Calculated properties

ωB97M-V//ωB97X-D3(BJ) predicts that gaseous HCOF (name: formyl fluoride) has a vertical ionization energy of 12.57 eV and an adiabatic ionization energy (AIE) of 12.19 eV.
DFT (r2SCAN) predicts that ZnO:Mg (P63mc, [Mg] = 2.6×10²¹ cm⁻³, 6.25% of Zn sites) (neutral dopants in a periodic supercell, undoped r2SCAN lattice parameters, without SOC) (remark: not checked against measurements) has a no. of free carriers per dopant (host conduction or valence band) of 0.00.
LAK on r2SCAN geometries predicts that an O atom (neighbours Zn at 2.03 Å (which has 4 O), Ga at 2.04 Å (5 O), In at 2.13 Å (4 O), Ga at 2.30 Å (4 O); 2.44 Å from the defect) at an O vacancy (charge +1; the missing O was bonded to 1 Ga and 2 Zn; nearest metals Ga at 1.5 Å, Zn at 2.0 Å, Zn at 2.0 Å, Ga at 2.9 Å and Ga at 3.0 Å) in amorphous InGaZnO4 (cooled at 3 K/ps) (remark: a learned potential made the glass; this form is never the stable one in HSE06) has an atomic s spin population ρs in the PAW sphere of 0.009 electrons and a p spin population ρp inside the atom's PAW sphere of 0.061 electrons.
PBEsol on r2SCAN+rVV10 geometries predicts that a t-ZrO2 (101) slab in vacuum (P42/nmc, 5 cation layers) (nitrogen incorporated at both surfaces, 1 × (2 N replacing 3 O) per side in each 45 Å² surface cell, axes of the 3.6 × 3.6 × 5.2 Å cell) (remark: not checked against measurements) has an energy of the parent bulk crystal relative to the bulk monoclinic (P21/c) phase of 78.7 meV per cation.
RPBE//rev-vdW-DF2 gives SiH adsorbed on Si-terminated tetragonal WSi2(112) (periodic surface cell of 1.24 square nanometres) (remark: not checked against measurements) a mean formation energy per adsorbate at 0.8 per nm², against SiH4(g) and H2(g) of 0.01 eV and a mean formation energy per adsorbate at 9.6 per nm², against SiH4(g) and H2(g) of 0.02 eV.
hybrid DFT (HSE06) predicts that an O atom (bonded to 1 Si at 1.56 Å and 1 Hf at 2.01 Å with an angle of 126°; 0.1 Å into the amorphous HfO2 from the SiO2/HfO2 interface nearest the channel's upper face) in a stack of HfO2/SiO2 on Si0.75Ge0.25(001) strained to Si (remark: one small model of the interface; the alloy is an ordered stand-in) has a net charge on O from ground-state IAO population analysis of -0.86 e.
r2SCAN+rVV10//rev-vdW-DF2 gives the reaction SiH3SiH* → SiH3* + SiH* on Si-terminated NiSi2(111) (remark: the same calculation in rev-vdW-DF2 missed its lab check) an intrinsic activation energy of the surface step, from the adsorbed reactant of 0.31 eV.
r2SCAN on HSE06 geometries predicts that the (C_{O} + H_{i}) complex in β-gallium oxide (charge 0, spin 1/2, on the O site with 3 Ga at a mean 1.91 Å, about Cs symmetry, nucleus: Ga with 5 O at 1.94 to 2.08 Å and 1 C at 2.09 Å, 2.09 Å from the atom with the most spin, mean of 2 alike) (remark: this charge is never the stable one) has a ⁶⁹Ga nuclear quadrupole coupling eQV_zz/h of -10.1 MHz and a spin density integrated over the atom's Voronoi cell of 0.050 electrons.
DFT (r2SCAN) gives cleavage fracture along a (111) sheet of H_i defects in Al (aluminum) (Fm-3m) (H coverage 14.52 atoms nm⁻² or 1 per primitive 1×1 cell of the plane, no net cell charge, cut through a 2.30 Å interlayer gap, H embedded in the bulk before separation) (remark: the guests by themselves already part the crystal) a net Bader charge of hydrogen of -0.75 e, a shortest H-Al interatomic distance of 1.77 Å and an expansion perpendicular to the sheet of 1.45 Å.
CCSD(T)//ωB97X-D3(BJ) gives the gas-phase atomization of PtH to Pt + H (remark: not checked against measurements; a ground state's spin is unsure) a BDE at 0 K of 3.48 eV.
r2SCAN+rVV10//rev-vdW-DF2 gives HN(CH3)2* -> CH3NHCH2* + H* on RhSi(011) with the MnP structure, Si-terminated, in the b < a < c setting (remark: not checked against measurements) an energy change of the surface reaction, each species adsorbed on its own of 0.56 eV.
harmonic transition-state theory on optB88-vdW//rev-vdW-DF2 predicts that the reaction SiH2N(C(CH3)(NCH(CH3)2))(CH(CH3)2)* → iPr-amd* + SiH2* on Cu(111) (iPr-amd: N,N'-diisopropylacetamidinate) (remark: the same calculation in rev-vdW-DF2 missed its lab check on barriers) has a log10 of the forward rate constant in s⁻¹ at 200 °C of 3.8, a log10 of the forward rate constant in s⁻¹ at 300 °C of 5.2, a log10 of the forward rate constant in s⁻¹ at 400 °C of 6.3 and a 300 °C reverse rate constant per site at unit coverages, log10(k/s⁻¹) of 10.0.
LAK on r2SCAN geometries predicts that an In atom (bonded to 6 O at 2.10 to 2.30 Å) in In-Ga-Zn oxide (amorphous, 3:2:1 metal atomic ratio) (quenched sample no. 2, free of defects) (remark: such values missed their lab check, which had only other elements; a learned potential made the glass) has a QCC C_Q for In-115 of 248 MHz.
r2SCAN-D4//ωB97X-D3(BJ) predicts that the gas-phase DEA pathway of SeH(SiH3) with SeH⁻ as the ionic fragment and SiH3 as the neutral fragment (remark: not checked against measurements) has a thermochemical threshold Eth(0 K) of 0.99 eV.
harmonic transition-state theory on r2SCAN+rVV10//rev-vdW-DF2 predicts that the reaction Rh(acac)(CO)2* → Rh(CO)2* + acac* on Rh(111) precovered with 5.1 H per nm² (1.57 nm² cell, acac: acetylacetonate) (remark: the same calculation in rev-vdW-DF2 missed its lab check on clean surfaces' barriers; DFT didn't follow the whole path; the slab's lower magnetic state isn't used; may be too fast, as any rise to the separated fragments isn't counted) has a log10 of the forward rate constant in s⁻¹ at 200 °C of 2.9, a log10 of the forward rate constant in s⁻¹ at 300 °C of 4.7, a log10 of the forward rate constant in s⁻¹ at 400 °C of 6.0 and a log10 of the reactive sticking probability at 300 °C, assuming no blocking by the layer of 0.0.
HSE06-D3(BJ)//r2SCAN+rVV10 gives the etch step (*Ge)2(*SiCl)SiCl → the surface without it + SiCl2(g) (SiCl2 leaving, with its neighbour's Cl; Ge in place of two of the site's Si neighbours) on Si(100)-(2×1), with one Cl on each dimer atom (1.18 nm² cell) (remark: not checked against measurements; for the first to leave a perfect terrace) a reaction energy with the products still adsorbed of 4.69 eV.
PBE0-D3(BJ)/SMD//B3LYP-D4 gives the aqueous cleavage of the Y-O bond of Y(OH)F(H2O)-OY(OH)2(H2O) (a cluster model of Y2O3) by water (3 further explicit waters, in pure water, hydrolysis) (remark: this method missed its lab check; the metal has fewer neighbors than in many solids, so may react far more easily than its film; the metal may hold too few waters; ωB97M-V's barriers on metals are below measured ones; forms with a further bridge, which can be much lower, were left out) a Gibbs energy of activation at 25 °C taken as the largest increase from the reactants or any preceding minimum of 36.1 kJ mol⁻¹ and a log₁₀(k_TST/s⁻¹) per bond (pure H₂O, 25 °C) of 6.5.
CCSD(T)//PBE0-D3(BJ) predicts that the gas-phase reaction NbEt5 + H2O → NbEt4(OH) + C2H6 (remark: not checked against measurements) has a reaction enthalpy change, ΔH_rxn (298 K) of -154.2 kJ mol⁻¹.
ωB97M-V//ωB97X-D3(BJ) predicts that the gas-phase dissociation Si(NMe2)2(OEt) → Si(NMe2)(OEt) + NMe2 (remark: not checked against measurements) has a BDE at 0 K of 1.73 eV.
B2GP-PLYP-D3(BJ)//ωB97X-D3(BJ) predicts that the gas-phase dissociative ionization e⁻ + Si(SiH3)F → Si(SiH3)⁺ + F + 2 e⁻ (remark: not checked against measurements) has a thermochemical threshold Eth(0 K) of 13.52 eV.
ωB97X-D3(BJ) gives gaseous GaMe2(NEt2)⁻ (doublet, anion of: (diethylamido)dimethylgallium) (remark: the ion is at best metastable) a gallium–carbon distance (centre to ligand) of 2.029 Å, a Ga–N distance of 1.934 Å, a ∠C–Ga–C of 113 ° and a C–Ga–N valence angle of 107 °.
r2SCAN + harmonic transition-state theory predicts that an O vacancy near the interface of Al2O3 on Al0.25Ga0.75N(0001) (4.8 Å into the amorphous Al2O3 from interface 1, the Ga face, (0001), of Al0.25Ga0.75N against Al2O3, total charge +1, reaction: H in the O vacancy → the vacancy + H on a nearby anion) (remark: one path at one site in one model; only H's modes are counted; no tunnelling; not checked against measurements) has a kH/kD for the forward reaction at 125 °C of 2.0, a kH/kD for the forward reaction at 400 °C of 1.7, a factor by which the reverse reaction is faster with hydrogen than with deuterium at 125 °C of 4.2 and a factor by which the reverse reaction is faster with hydrogen than with deuterium at 400 °C of 2.5.
r2SCAN + Boltzmann transport with a constant relaxation time gives MoSi2-type Ti2Zn (I4/mmm) (geometry optimized at the r²SCAN level) (remark: this method missed its lab check on Hall coefficients for a constant mean free path) a 295 K ordinary Hall coeff. (low field, B along a, − for electrons, + for holes) of -0.915 ×10⁻¹⁰ m³/C, an ordinary part of the weak-field Hall coefficient at 295 K for H//c (RH < 0 if electron-like) of -0.875 ×10⁻¹⁰ m³/C and an orientation-averaged normal Hall coefficient at 295 K (low field, negative for n-type conduction) of -0.902 ×10⁻¹⁰ m³/C.
hybrid DFT (HSE06) gives vanadium hopping between interstitial positions in monoclinic hafnium oxide (P21/c) (path: the lowest for long-range travel along one line, charge +2) (remark: a rival form or path lies close; not checked against measurements) an activation volume for migration (positive when the barrier increases with pressure) of 9.3 Å3.
HSE06 + Boltzmann transport with a constant mean free path predicts that Pd2Sn (Pnma) (r2SCAN structure, axes b < a < c) (remark: the same calculation in r2SCAN missed its lab check; a component's sign depends on the scattering that is assumed) has a 295 K ordinary Hall coeff. (low field, B along a, − for electrons, + for holes) of -0.945 ×10⁻¹⁰ m³/C, an ordinary Hall coefficient R0 at 295 K in a weak field parallel to b (negative for electron-like carriers) of -2.17 ×10⁻¹⁰ m³/C, an ordinary part of the weak-field Hall coefficient at 295 K for H//c (RH < 0 if electron-like) of -0.268 ×10⁻¹⁰ m³/C and an orientation-averaged normal Hall coefficient at 295 K (low field, negative for n-type conduction) of -1.13 ×10⁻¹⁰ m³/C.
TASK predicts that Si on C's site near the interface of SiO2 on 4H-SiC(11-20) (2.0 Å into the 4H-SiC from interface 2, at a site bonded to 4 Si) (remark: one site in one model; includes a wider rearrangement of the stack; not converged with the cell's size; its depth differs with its charge; the same calculation in HSE06 missed its lab check) has a U_eff (q = +1) of -0.60 eV.
HSE06 on r2SCAN geometries gives a Ga atom (bonded to 5 O; 3.66 Å from the defect) at interstitial H (charge +1; as a hydroxyl; nearest metals Ga at 2.4 Å, In at 2.5 Å, Ga at 2.5 Å, Zn at 2.6 Å and Ga at 2.9 Å) in In-Ga-Zn oxide (amorphous, 2:2:1 metal atomic ratio) (remark: such values missed their lab check; a learned potential made the glass) a NQCC C_Q for Ga-71 of -8.7 MHz.
transition-state theory on optB88-vdW//r2SCAN+rVV10 gives the reaction O-H* + MoO2Br2 → O-MoOBr2(OH)* on amorphous Al2O3 with 7.2×10¹⁴ OH/cm² (supercell area 1.11 nm², p_gas = 10 Pa) (remark: r2SCAN+rVV10 missed its lab check on sticking probabilities; includes a surface proton's move; one patch of a glass that a learned potential made; the product can fall back, so it assumes a further step that takes 1 s; the slab has a lower form; with estimated vibrations) a log10 of the site-normalized net reaction rate in s⁻¹ at 150 °C, with competing channels neglected of -6.0, a log10 of the site-normalized net reaction rate in s⁻¹ at 250 °C, with competing channels neglected of -5.0, a log10 of the site-normalized net reaction rate in s⁻¹ at 350 °C, with competing channels neglected of -6.1 and a log10 of the site-normalized net reaction rate in s⁻¹ at 450 °C, with competing channels neglected of -7.2.
rev-vdW-DF2 predicts that solid Sn(Me)3(OH) (chain structure, space group P21, an ordered model of a disordered crystal) has a ρ of 2.093 g cm⁻³, a unit-cell length along the unique axis of 6.654 Å and a lowest zone-center optical phonon frequency of 32 cm-1.
DFT (r2SCAN) gives Y on Ca's site in CaF2 (Fm-3m) (in its lowest form at each charge) (remark: not checked against measurements) a principal value of the isotropic elastic dipole tensor, P, for q = +1 and EF = E_VBM (positive = expansive) of 0.1 eV.
RPBE//rev-vdW-DF2 predicts that the decomposition of adsorbed SiIN(C(CH3)(NCH3))(CH3) to adsorbed SiN(C(CH3)(NCH3))(CH3) and adsorbed I over the Ru/Si-terminated (110) surface of RuSi in the CsCl structure (remark: the surface itself rearranges) has an intrinsic activation energy of the surface step, from the adsorbed reactant of 0.40 eV.
RPBE//r2SCAN+rVV10 gives the reaction F(g) → F(surface) on TiN(100) slab, initially bare, with F surface coverage of 2.8 atoms per square nanometre (in-plane supercell area: 0.71 nm2) (remark: not checked against measurements) a mean energy change of the reaction on going from zero to this coverage of -5.06 eV.